binary-encounter-Bethe (BEB) theory on Hartree-Fock orbitals with an ωB97M-V threshold gives gaseous ZrHF2 (name: difluorohydridozirconium) (remark: not checked against measurements; Hartree-Fock's electronic state may differ from DFT's) a total electron ionization (EI) cross-section maximum of 6.40 Å² and an electron energy at the peak of the ionisation cross section of 92 eV.
PBEsol + Boltzmann transport with a constant mean free path gives LiCaGe2 [Pnma] (relaxed using the r2SCAN functional, b the shortest axis and c the longest) (remark: not checked against measurements) a Δρ⊥/ρ0 (orbital, averaged over three axes, Bλ = 100 T·nm) of 0.64 %, a Δρ⊥/ρ0 (orbital, averaged over three axes, Bλ = 1000 T·nm) of 22 %, a three-axis-averaged longitudinal orbital magnetoresistance at Bλ = 100 T·nm of 0.23 % and a three-axis-averaged longitudinal orbital magnetoresistance at Bλ = 1000 T·nm of 6.5 %.
LDA predicts that wurtzite GaN co-doped with Zn (8.33% of cation sites) and Zr (8.33% of cation sites) ((0001) layer biaxially strained by -2%, one quasi-random Ga40Zn4Zr4N48 structure, one polar domain) (remark: not checked against measurements) has a 33 component of the piezoelectric stress tensor e of 0.90 C/m², a 31 component of the piezoelectric stress tensor e of -0.71 C/m², a 15 component of the piezoelectric stress tensor e of -0.43 C/m² and an effective e31 of a clamped film of -1.00 C/m².
LDA gives a (001) superlattice of rutile TiO2 and ZrO2 (7 and 1 cation planes in turn, stress-free, space group Pmna, the ideal rutile cell's axes a ≤ b, single domain at 0 K and fixed strain) (remark: the same calculation in r2SCAN+rVV10 missed its lab check; one mode may be slightly unstable; undoped rutile TiO2 comes out much too soft) a relative permittivity perpendicular to the layers, evaluated between ±1 MV/cm of 208, an out-of-plane ΔP at E = 1 MV/cm of 18.32 μC cm⁻² and an energy storage density at 1 MV/cm perpendicular to the layers of 8.68 J/cm³.
RPBE-D3//r²SCAN+rVV10 gives EtOH adsorbed on α-quartz SiO2(0001) with 9.7 geminal silanols per nm² (non-dissociative adsorption, θ = 0.70 nm⁻²) (remark: the same calculation in r2SCAN+rVV10 missed its lab check) an Ead (negative values indicate attraction to the surface) of -0.55 eV.
r²SCAN+rVV10 gives pseudomorphic Co on graphene (remark: this method missed its lab check on wetting) a −E_ads per atom for the first monolayer, relative to free atoms (positive = bound) of 3.32 eV.
r²SCAN + Boltzmann transport with a constant mean free path predicts that Pd7P3 [R-3] (r2SCAN-relaxed structure) (remark: this method missed its lab check; the mean Hall coefficient's sign depends on the scattering that is assumed; the bands' parts of the mean Hall coefficient nearly cancel, so unequal scattering could change even its sign) has an ordinary Hall coefficient for B ∥ a and ωcτ ≪ 1 at 295 K (RH < 0 for electrons) of 0.656 ×10⁻¹⁰ m³/C, a normal Hall coefficient at 295 K in a weak magnetic field parallel to c (negative for n-type conduction) of 3.44 ×10⁻¹⁰ m³/C and an ordinary ⟨RH⟩ (295 K, B → 0, orientation average) of 1.58 ×10⁻¹⁰ m³/C.
r²SCAN predicts that an Al-on-Hf substitution in m-HfO2 (charge state +1) has a shortest Al–O interatomic distance of 1.79 Å, an Al–O stretching force constant for the nearest O atom of 10.4 eV/Å², an Al–O distance to the 2nd nearest O atom of 1.84 Å, an Al–O stretching force constant for the 2nd nearest O atom of 7.4 eV/Å², a d(Al–O) for the 3rd nearest O atom of 1.88 Å and an Al–O bond-stretching force constant k (3rd closest O atom) of 7.3 eV/Å².
transition-state theory on optB88-vdW//r²SCAN+rVV10 predicts that the reaction [C4H9S]* + Ta(NMe2)5 → NMe2* + [C4H9S]Ta(NMe2)4 (Ta(NMe2)5 = pentakis(dimethylamido)tantalum) at a full inhibitor layer of butanethiol (bound by BuSH → C4H9S* + ½ H2; 5.7 per nm²), less one molecule per cell, on clean (0001) facet of Ru (10 Pa gas pressure, 1.57 nm² cell) (remark: not checked against measurements; a structure isn't fully relaxed; an inhibitor lifts off the surface, over an unknown barrier; from a constrained structure, not a true saddle; with estimated vibrations) has a log10 k_fwd (k_fwd in s⁻¹, adsorbed reactant) at 250 °C of -48.2.
rev-vdW-DF2//r²SCAN+rVV10 gives pentakis(dimethylamido)tantalum adsorbed on bare TiN(100) (1.16 nm² cell) (remark: not checked against measurements; crowded by its periodic images) a molecular adsorption energy (negative if bound) of -1.46 eV.
optB88-vdW//r²SCAN+rVV10 predicts that the reaction hexyne → C6H9* + H* (by C-H scission; hexyne = 3-hexyne) on clean C54-TiSi2(001) surface (1.57 nm² of surface per supercell) (remark: r2SCAN+rVV10 missed its lab check on barriers; the adsorbed molecule has a nearly broken bond; the slab has a lower form) has an ETS − EIS, with the adsorbed state as initial state (IS) of 0.62 eV.
ωB97M-V//ωB97X-D3(BJ) gives the gas-phase dissociative ionization e⁻ + P(vinyl) → P⁺ + C2H3 + 2 e⁻ (remark: not checked against measurements) a thermochemical onset at 0 K of 14.02 eV.
LAK on r²SCAN geometries gives a Ga atom (bonded to 5 O at 1.84 to 1.99 Å) in non-crystalline Ga2O3 (no defects, quench #3) (remark: such values missed their lab check; a learned potential made the glass) a nuclear quadrupole coupling constant C_Q of ⁷¹Ga of -17.1 MHz.
r²SCAN+rVV10//rev-vdW-DF2 gives Ti(C2H4)I3(ads) → TiI3(ads) + C2H4(ads) on γ-TiAl(110) with Al termination (remark: this method puts whole depositions too far uphill; the slab's lower magnetic state isn't used) a reaction energy relative to isolated adsorbed species, without coadsorbate interactions of 0.31 eV.
transition-state theory on r²SCAN+rVV10 gives the reaction HfCl4 → HfCl3* + Cl* at a full inhibitor layer of (dimethylamino)trimethylsilane (bound by SiMe3(NMe2) → SiC5H14N* + ½ H2; 1.8 per nm²), less one molecule per cell, on clean (111) facet of Pt (10 Pa gas pressure, 1.67 nm² cell) (remark: not checked against measurements; an unconfirmed saddle; with estimated vibrations) an Arrhenius activation energy of the surface reaction starting from the adsorbed state at 250 °C of 0.52 eV, a log10(A / s⁻¹) for the reaction from the adsorbed state at 250 °C of 13.1, a log10 k_fwd (k_fwd in s⁻¹, adsorbed reactant) at 250 °C of 8.1, a log10 of the back-reaction rate constant in s⁻¹ at 250 °C of 10.4 and a base-10 logarithm of the per-site forward rate in s⁻¹ at 250 °C, assuming no reverse reaction of 4.1.
LC-ωPBE gives a Ga dangling bond back-bonded to three As atoms near the HfO2/GaAs(110) interface (1.0 Å into the GaAs from interface 2, the lower (110) face of GaAs against HfO2, total charge 0, reaction: Ga• + H2 → Ga-H + H) (remark: one path at one site in one model; the released atom ends up bonded, not free; not checked against measurements) an initial-state energy on the reaction path, measured from the bare neutral dangling bond and isolated H2 of 0.33 eV, an ETS relative to neutral DB + H2(g) of 1.18 eV, a formation energy of the final state from the neutral dangling bond and gas-phase H2 of -0.05 eV and a reaction energy from isolated reactants to isolated products of 1.21 eV.
ωB97X-D3(BJ) gives the transition state of the gas-phase ligand exchange SiH2I2 + SiH2Cl2 → SiHClI2 + SiH3Cl (singlet path) a distance between the Si and H atoms of the bond being broken of 1.58 Å, an order of the breaking silicon-hydrogen bond from Mayer analysis of 0.50, a distance between the Si and Cl atoms of the bond being broken of 2.37 Å, an order of the breaking silicon-chlorine bond from Mayer analysis of 0.60, a Si···Cl separation in the nascent bond of 2.46 Å and a Mayer bond order of the forming Si-Cl bond of 0.54.
LC-ωPBE-D3(BJ)/SMD//B3LYP-D4 with no outer waters gives the ligand-exchange equilibrium [Hf(OH)2(H2O)6]²⁺ + C2H4O2 ⇌ [Hf(C2H3O2)(OH)(H2O)4]²⁺ + 3 H2O in water (ligand, in any protonation state: acetate) (remark: not checked against measurements, and ωB97M-V/SMD's mean absolute error on binding constants is 8.1 log units) a decadic logarithm of Keq at 25 °C of 8.3.
CCSD(T)//ωB97X-D3(BJ) predicts that the gas-phase dissociative electron attachment e⁻ + Cp → C5H4 (SMILES [C]1C=CC=C1) + H⁻ (parent molecule: cyclopentadienyl radical) (remark: not checked against measurements) has a thermochemical onset at 0 K of 4.09 eV.
HISS predicts that amorphous In-Ga-Zn oxide (In:Ga:Zn = 1:1:4) (remark: a learned potential made the glass; larger cells give narrower gaps) has a calculated band gap including tail states of 3.27 eV.
r²SCAN on r²SCAN+rVV10 geometries gives an unsupported (001) nanosheet comprising 6 cationic layers of orthorhombic Pca21-ZrO2 (polar axis c, 1×2 cell, with 2 × (OH⁻ added on the positive face and H⁺ added on the negative face), doped with 1 Al for Zr and 1 interstitial H per 53 Å² cell, dopants in the middle layers) (remark: not checked against measurements) an E_sol (from α-Al2O3 and H2O, releasing m-ZrO2) of 0.561 eV per Al.
PBEsol on r²SCAN geometries gives Co migration by the vacancy mechanism in MoC [P-6m2] (on Mo's site, paired with a vacancy of Mo) a magnetic moment of Co at the transition state of 0.0 Bohr magnetons.
optB88-vdW//r²SCAN+rVV10 predicts that the reaction [C2H3O2]* + Zr(NMe2)4 → NMe2* + [C2H3O2]Zr(NMe2)3* (Zr(NMe2)4 = tetrakis(dimethylamido)zirconium) at a full inhibitor layer of acetic acid (bound by AcOH + OH* → C2H3O2* + H2O; 4.5 per nm²), less one molecule per cell, on hydroxylated ZrO2(-111) in the monoclinic phase, with 4.5 bridging OH/nm² (1.33 nm² of surface per supercell) (remark: not checked against measurements; in the adsorbed product the ligand only bridges to the surface) has a reaction energy to the adsorbed products, relative to the separated reactants of -0.76 eV.
r²SCAN+rVV10//rev-vdW-DF2 predicts that cyclo[CCCH2CHCHCHCHCH2]* → cyclo[CCCH2CHCHCHCHCH]* + H* on Al/Ir-terminated IrAl(110) (remark: not checked against measurements) has a reaction energy relative to isolated adsorbed species, without coadsorbate interactions of 0.28 eV.